amorphous form of ZrF4, reaction ZrI3* + F* + HI(g) → ZrI4* + HF(g) at a top Zr atom (originally bonded to 6 F), 1.39 nm² surface cell by ωB97M-V//r2SCAN+rVV10 (remark: not checked against measurements; one site of one small amorphous model) -> reaction energy of the ligand's uptake 1.03 eV
reaction Zr(CH3O)(MeCp)(CH3)* → Zr(MeCp)(CH3)* + CH3O* on Al-terminated D023-ZrAl3(110) by harmonic transition-state theory on RPBE//rev-vdW-DF2 -> log10 of the forward rate constant in s⁻¹ (200 °C) 6.3, log10 of the forward rate constant in s⁻¹ (300 °C) 7.5, log10 of the forward rate constant in s⁻¹ (400 °C) 8.4, log10 of the backward rate constant in s⁻¹ (300 °C, per site at unit coverages) 3.5
the transition state of the gas-phase insertion SiH(CH3)3 + SiCl2 → CH3SiH(CH3)SiCl2CH3, singlet path by ωB97X-D3(BJ) -> magnitude of the imaginary frequency 380 cm-1, total Hirshfeld charge on the first reactant's atoms 0.12 e
diamond (C), Mg–Si complex (Mg_{C}–Si_{C}), charge -1, spin 1/2, about Cs symmetry, nucleus: C with 2 C at 1.44 to 1.45 Å, 1 Mg at 1.80 Å and 1 Si at 1.94 Å, with the most spin by r2SCAN on HSE06 geometries -> net spin on the atom (in its Voronoi cell) 0.439 electrons
amorphous form of HfOF2, reaction Hf* + TMEDA(g) → Hf(TMEDA)* (TMEDA = tetramethylethylenediamine) at a top Hf atom (originally bonded to 6 F), 1.39 nm² surface cell by ωB97M-V//r2SCAN+rVV10 (remark: not checked against measurements; one site of one small amorphous model) -> reaction energy of the ligand's uptake -2.26 eV
clean Si(001)-(2×1) with a top layer of Sb, neutral Pb atom on Si's site, 2.36 nm² surface cell by r2SCAN+rVV10 (remark: this method missed its lab check; includes a rearrangement of the surface) -> segregation energy from the ninth atomic layer to the third atomic layer (under a dimer row) (negative if favourable) 0.16 eV
R3m InGaZnO4 with 11.1% of the In atoms replaced by As (1.4×10²¹ cm⁻³), host crystal with unmixed Ga and Zn layers at its undoped r2SCAN lattice constants, regularly spaced neutral dopants on sites with mirror symmetry only, without spin-orbit effects by TASK on r2SCAN geometries (remark: not checked against measurements; another form is close in energy, and other methods may prefer it; one dopant per cell can't show mixed charge states) -> number of free carriers per dopant in the host's bands 0.00
β-Si3N4(0001) with 6.0 NH2/nm² and 6.0 NH/nm², band of the rock of NH2 bonded to Si (mixed with the motion of the slab's own bonds; 7 modes per cell) at the reacting site before the step N-H* + HfI4 → N-HfI3* + HI, cell area 1.5 nm² by r2SCAN+rVV10 (remark: not checked against measurements) -> infrared intensity (per cell, field normal to the surface) 9.3 km/mol
diamond cubic Si, Br substitutional, net charge: +2, unpaired electrons: 1 by r2SCAN meta-GGA -> displacement of Br from the lattice site 0.08 Å
single bismuth adatom at the B-type step edge, with its triangular microfacet, on hafnium (0001) by transition-state theory on RPBE with PBEsol's prefactor (remark: the same calculation in r2SCAN+rVV10 missed its lab check on barriers; the program warned about an electronic state; the prefactor is assumed, and may be tenfold off) -> rate per path of descending the step by exchange (25 °C) 6.9e+07 s⁻¹, rate per path of descending the step by exchange (100 °C) 4.8e+08 s⁻¹, rate per path of descending the step by exchange (250 °C) 4.3e+09 s⁻¹, rate per path of descending the step by exchange (400 °C) 1.5e+10 s⁻¹
dissociation of adsorbed SiCl2F2 into adsorbed SiClF2 and adsorbed Cl on the Si-terminated (021) surface of ZrSi2 (c < a < b setting) by harmonic transition-state theory on r2SCAN+rVV10//rev-vdW-DF2 (remark: the same calculation in rev-vdW-DF2 missed its lab check on barriers; DFT didn't follow the whole path) -> log10 of the forward rate constant in s⁻¹ (200 °C) 8.7, log10 of the forward rate constant in s⁻¹ (300 °C) 9.3, log10 of the forward rate constant in s⁻¹ (400 °C) 9.7, log10 of the backward rate constant in s⁻¹ (300 °C, per site at unit coverages) -4.4, log10 of the reaction probability per collision from the gas (300 °C) -4.3
polar orthorhombic (space group No. 29) Hf0.5Zr0.5O2 co-substituted with Gd (6.25% of cation sites) and Ge (3.12% of cation sites) plus compensating O-site vacancies (1.56% of O sites), unstressed, disorder represented by a single Zr15Hf14Gd2GeO63 quasirandom cell by DFT-LDA (remark: not checked against measurements) -> Hill bulk modulus 217 GPa, Hill shear modulus 95 GPa
α-Al2O3 [R-3c], C on Al's site next to Ca on Al's site, charge -1, spin 1/2, about C1 symmetry, nucleus: Al with 6 O at 1.80 to 2.10 Å, 3.16 Å from the atom with the most spin by r2SCAN on HSE06 geometries -> quadrupole coupling eQVzz/h of ²⁷Al 5.26 MHz, net spin on the atom (in its Voronoi cell) 0.007 electrons
a-InZnO (In:Zn = 1:1), O atom (bonded to 3 In and 1 Zn at 2.05 to 2.22 Å), non-defective cell, melt-quench realization 6 by LAK on r2SCAN geometries (remark: such values missed their lab check; a learned potential made the glass; the sign means little, as η is near 1) -> quadrupole coupling C_Q of ¹⁷O -2.82 MHz
Li and In co-doped wurtzite ZnO (25% and 25% of cation sites, respectively), stress-free, single Zn24Li12In12O48 special quasirandom structure, lowest-barrier path found without constraints for polarization reversal in 48 formula units by DFT-LDA (remark: not checked against measurements) -> switching barrier 26.4 meV per formula unit
bare β-Ga2O3(010), F atom (bonded to C; F-C 1.32 Å; one of 3 alike) of intact adsorbed hexafluoroacetylacetone (enol), coverage 0.73 per nm² by r2SCAN ΔSCF on r2SCAN+rVV10 geometries (remark: its lab check passed, but had no case like this; the surface is metastable, as it has a lower form; at best metastable, as a reacted form is lower; a bond of the surface opens) -> core-level F 1s binding energy (from the vacuum level of the adsorbate-free surface, calibrated to one measured line) 694.49 eV
a-InGaO (In:Ga = 1:5), Ga atom (bonded to 4 O; to 5 O without the defect; 2.24 Å from the defect) at an O vacancy holding one H (charge +1; as H on metal; the missing O was bonded to 3 Ga; nearest metals Ga at 2.0 Å, Ga at 2.1 Å, Ga at 2.2 Å, In at 3.5 Å and In at 3.7 Å) by r2SCAN meta-GGA (remark: not checked against measurements; a learned potential made the glass; without the cell's charged background, about 0.2 eV higher per unit of positive charge; with the core hole its sign may differ) -> initial-state Ga 1s binding-energy shift (relative to its element's mean in the defect-free film) 0.34 eV, initial-state Ga 1s binding-energy shift (relative to the same atom without the defect) 0.29 eV
non-crystalline In–Ga–Zn oxide with [In]:[Ga]:[Zn] = 1:4:1, O atom (of a hydroxyl; neighbours Zn at 1.99 Å (which has 4 O), Ga at 2.04 Å (5 O), Zn at 2.17 Å (4 O); H at 0.983 Å; 0.98 Å from the defect) at an O vacancy holding two H (charge +2; as one H on metal and a hydroxyl; the missing O was bonded to 1 In, 1 Ga and 1 Zn; nearest metals Ga at 2.1 Å, Zn at 2.2 Å, In at 2.7 Å, Ga at 2.8 Å and Zn at 3.1 Å) by HSE06 ΔSCF on r2SCAN geometries (remark: a learned potential made the glass; without the cell's charged background, about 0.2 eV higher per unit of positive charge) -> core-level O 1s binding-energy shift (relative to its element's mean in the defect-free film) 1.78 eV
Si2H6 adsorbate on the clean (100) surface of copper, coverage 0.99 per nm², reacted: split into 2 × SiH3 (on Cu), 1 Si-Si bond opened by rev-vdW-DF2 (remark: the same calculation in r2SCAN+rVV10 missed its lab check; other products may be lower) -> reactive adsorption energy from the gas (negative if exothermic) -1.72 eV
HCHO(ads) → HCO(ads) + H(ads) on acetylacetonate-covered Ir(111) (3.1 ligands/nm²), 1.61 nm² cell, acac: acetylacetonate by harmonic transition-state theory on r2SCAN+rVV10//rev-vdW-DF2 (remark: the same calculation in rev-vdW-DF2 missed its lab check on clean surfaces' barriers; the layer rearranges into a higher form than its reference, and a lower one may exist; the layer has a lower arrangement that the search missed; the search may have missed a lower arrangement of the layer; the saddle is mainly another motion than the bond's breaking) -> log10 of the forward rate constant in s⁻¹ (200 °C) 12.3, log10 of the forward rate constant in s⁻¹ (300 °C) 12.4, log10 of the forward rate constant in s⁻¹ (400 °C) 12.4
rutile SnO2 [P42/mnm], Fe on Sn's site, charge -1, 5 unpaired electrons, no free-carrier scattering, averaged over directions by r2SCAN + T-matrix and Boltzmann transport (remark: this method missed its lab check on dopants that give free carriers; the defect's scattering is probably a little low; leaves out scattering by the defect's spin or reorientation) -> threshold defect concentration (lowering the lattice thermal conductivity at 300 K by 10%) 1.3e+20 cm⁻³
reaction Ni(CH2CHCH2)(Cp)* → Ni(CH2CHCH)(Cp)* + H* on Ni/Si-terminated NiSi(111) precovered with 2.6 N(CH3)2 per nm², surface cell area 1.16 nm² by harmonic transition-state theory on RPBE//rev-vdW-DF2 (remark: the layer rearranges into a higher form than its reference, and a lower one may exist; the barrier may be too low, as DFT didn't follow the whole path; any barrier to entering the layer is left out; may be too fast, as any rise to the separated fragments isn't counted) -> log10 of the reaction probability per collision from the gas (300 °C, if the layer doesn't block it) -22.8
a-InZnO (In:Zn = 2:1), In atom (bonded to 5 O; to 6 O without the defect; 2.05 Å from the defect) at an O vacancy (charge 0; the missing O was bonded to 3 In and 1 Zn; nearest metals In at 1.6 Å, Zn at 1.8 Å, In at 2.0 Å, In at 2.9 Å and In at 3.7 Å) by HSE06 on r2SCAN geometries (remark: such values missed their lab check, which had only other elements; a learned potential made the glass; includes a lasting rearrangement of the glass) -> quadrupole coupling C_Q of ¹¹⁵In -129 MHz
a-InGaO (In:Ga = 1:2), O atom (bonded to 2 In and 2 Ga; to 1 In and 2 Ga without the defect; 3.80 Å from the defect) at interstitial H (charge -1; as a hydroxyl; nearest metals Ga at 2.5 Å, Ga at 2.6 Å, In at 2.6 Å, Ga at 2.8 Å and In at 2.8 Å) by r2SCAN meta-GGA (remark: such values missed their lab check; a learned potential made the glass; metals trap two of the electrons, and in HSE06 such forms are almost never as stable as charge +1; includes a lasting rearrangement of the glass) -> quadrupole coupling C_Q of ¹⁷O -2.69 MHz, field-gradient asymmetry η 0.65
polar orthorhombic (Pca21) HfO2 with Ce on 12.5% of the cation sites, clamped to the polar phase's (001) plane at 0% biaxial strain, in its own lowest orientation, one quasi-random Hf28Ce4O64 cell by r2SCAN+rVV10 -> mean Bader charge of Ce 2.41 e, mean Bader charge of Hf 2.73 e, mean Bader charge of O -1.34 e
bare Nb(110), ordered monolayer of the thiol C12H26S (R-SH → RS* + ½ H2, R = dodecyl), 3.72 molecules per nm², 2 per cell by optB88-vdW on rev-vdW-DF2 geometries (remark: not checked against measurements) -> reaction energy per molecule (from the uncoated surface and the gas, negative if favourable) -3.98 eV
V_As near the interface of coherently strained Al0.25Ga0.75As on GaAs(001), interface 1, 6.4 Å into GaAs, 4×Ga coordination by HSE06 hybrid DFT (remark: one site in one model; one charge is only metastable; this method missed its lab check) -> transition level above valence band of GaAs (+3/+1) -0.07 eV, transition level below conduction band of GaAs (+3/+1) 1.32 eV, transition level above valence band of Al0.25Ga0.75As (+3/+1) 0.07 eV, transition level below conduction band of Al0.25Ga0.75As (+3/+1) 1.50 eV, transition level above valence band of GaAs (+2/+1) -0.23 eV, transition level below conduction band of GaAs (+2/+1) 1.47 eV
ferroelectric o-phase (Pca21) HfO2 (111) layer between two grounded Ru (0001) contacts, 8 cation planes thick, hcp Ru strained to fit the film, abrupt single-domain model, polarization counted from cubic fluorite, at the interface that the polarization points toward by r2SCAN+rVV10 (remark: not checked against measurements) -> areal density of contacts from the film's O to the electrode's Ru 6.7 per nm², shortest length of contacts from the film's O to the electrode's Ru 2.05 Å, mean length of contacts from the film's O to the electrode's Ru 2.10 Å, areal density of contacts from the film's Hf to the electrode's Ru 31.2 per nm², shortest length of contacts from the film's Hf to the electrode's Ru 2.96 Å, mean length of contacts from the film's Hf to the electrode's Ru 3.35 Å
deprotonation of [Ca(NH2OH)(H2O)7]²⁺ in water to give [Ca(NH2OH)(OH)(H2O)6]⁺ and H⁺, ligand, in any protonation state: hydroxylamine by LC-ωPBE-D3(BJ)/SMD//B3LYP-D4 with no outer waters and a literature proton hydration energy (remark: the same calculation in ωB97M-V/SMD missed its lab check; the method's mean absolute error on like measurements is 4.1 log units) -> pKa at 25 °C 12.9
gaseous AuCl2, name: gold dichloride by binary-encounter-Bethe (BEB) theory on G0W0 levels//ωB97X-D3(BJ) (remark: not checked against measurements) -> total electron-impact ionization cross section at 100 eV 12.3 Å², total electron-impact ionization cross section at 200 eV 9.84 Å², total electron-impact ionization cross section at 500 eV 5.82 Å², total electron-impact ionization cross section at 1000 eV 3.54 Å²
gas-phase abstraction MoH2(EtCp)2 + OH → MoH(EtCp)2 + H2O by r2SCAN-D4//ωB97X-D3(BJ) (remark: the same calculation in ωB97M-V missed its lab check on transition metals' reaction enthalpies) -> reaction enthalpy at 298 K -198.9 kJ/mol
neutral aqueous hydrolysis of In(OH)2(H2O)–AsH2 (a cluster mimicking InAs) at the In–As bond, extra explicit H2O: 2, medium: pure water, reaction: hydrolysis by ωB97M-V/SMD//B3LYP-D4 (remark: this method missed its lab check; includes the metal's uptake of water; the metal may hold too few waters) -> electronic energy of the reactant complex relative to the separated reactants -63.5 kJ/mol, electronic energy of the first transition state relative to the separated reactants (3 H transfers) 52.1 kJ/mol, electronic energy of the intermediate relative to the separated reactants (with the bond whole and no new group other than water on the metal) -7.6 kJ/mol, electronic energy of the second transition state relative to the separated reactants (In-As breaks) 6.8 kJ/mol, electronic energy of the product complex relative to the separated reactants -1.6 kJ/mol